[rev-vdW-DF2] bilayer PbBr2 in the CdI2 structure, parallel, AbC AbC stacked, sites lettered from the bottom, anions in capitals (remark: not checked against measurements): ω_shear (rigid layers) = 13.2 cm-1, interlayer breathing frequency ω_LB in the rigid-layer model = 21.7 cm-1